In experiments on Nb (Im-3m), the superconducting temperature is 9.25 K (RRR = 100). According to isotropic Eliashberg theory in r2SCAN, Nb in Im-3m has an isotropic Eliashberg T_c of 16.5 K.
At the isotropic Eliashberg theory in PBEsol level, Ba1 P2 Pd2 in P4/mmm, tetragonal shows an isotropic Eliashberg T_c of 0.1 K.
According to isotropic Eliashberg theory in PBEsol, MoSi2-type Ti₂Pd in I4/mmm, tetragonal has an isotropic Eliashberg T_c of 0.0 K.
At the isotropic Eliashberg theory in PBEsol level, C15 LaRh₂ shows an isotropic Eliashberg T_c of 0.0 K.
According to isotropic Eliashberg theory in PBEsol, Ba1 F1 N1 in C2/m, monoclinic has an isotropic Eliashberg T_c of 0.0 K.
At the isotropic Eliashberg theory in PBEsol level, Y2In5Ge in Pmmm shows an isotropic Eliashberg T_c of 0.1 K.
At the isotropic Eliashberg theory in PBEsol level, ThSbSe in P4/nmm shows an isotropic Eliashberg T_c of 0.0 K.
At the isotropic Eliashberg theory in PBEsol level, As2 Cu1 Li4 in R3m, rhombohedral shows an isotropic Eliashberg T_c of 0.0 K.
Experiment gives Mo3 Tc1 (phase not stated) a superconducting temperature of 15 K. At the isotropic Eliashberg theory in PBEsol level, Mo3 Tc1 in Fm3̄m, cubic shows an isotropic Eliashberg T_c of 20.2 K.
According to isotropic Eliashberg theory in PBEsol, Li1 Se4 Sn3 in Pm3̄m, cubic has an isotropic Eliashberg T_c of 4.0 K.
At the isotropic Eliashberg theory in PBEsol level, N1 Pb1 Sc3 in Pm3̄m, cubic shows an isotropic Eliashberg T_c of 0.8 K.
According to isotropic Eliashberg theory in r2SCAN, Al1 B2 Li2 in R3̄m, rhombohedral has an isotropic Eliashberg T_c of 10.6 K.
At the isotropic Eliashberg theory in PBEsol level, CaGa2 in P63/mmc shows an isotropic Eliashberg T_c of 0.0 K.
According to isotropic Eliashberg theory in PBEsol, Rh3 Sn1 in Pm3̄m, cubic has an isotropic Eliashberg T_c of 1.8 K.
According to isotropic Eliashberg theory in PBEsol, H1 Lu1 Ru1 in P4/mmm, tetragonal has an isotropic Eliashberg T_c of 0.0 K.
According to isotropic Eliashberg theory in PBEsol, Ba1 Hg1 Pd1 in P6̄m2, hexagonal has an isotropic Eliashberg T_c of 0.0 K.
According to isotropic Eliashberg theory in PBEsol, BaSrHg in I4mm has an isotropic Eliashberg T_c of 0.0 K.
According to isotropic Eliashberg theory in PBEsol, C4 Ta3 Zr1 in P4/mmm, tetragonal has an isotropic Eliashberg T_c of 7.2 K.
At the isotropic Eliashberg theory in PBEsol level, La3NiPd4 in P-6 shows an isotropic Eliashberg T_c of 0.0 K.
At the isotropic Eliashberg theory in PBEsol level, In1 P1 Pt5 in P4/mmm, tetragonal shows an isotropic Eliashberg T_c of 0.0 K.
Measurements on LiBi (P4/mmm) find a superconducting temperature of 2.47 K (α, L1_0). At the isotropic Eliashberg theory in PBEsol level, LiBi in P4/mmm shows an isotropic Eliashberg T_c of 1.1 K.
According to isotropic Eliashberg theory in PBEsol, AuTaS2 in P-6m2 has an isotropic Eliashberg T_c of 0.0 K.
According to isotropic Eliashberg theory in PBEsol, NaTl-type LiZn in Fd3̄m, cubic has an isotropic Eliashberg T_c of 0.4 K.
At the isotropic Eliashberg theory in PBEsol level, Al1 Ir2 La1 in R3̄m, rhombohedral shows an isotropic Eliashberg T_c of 0.6 K.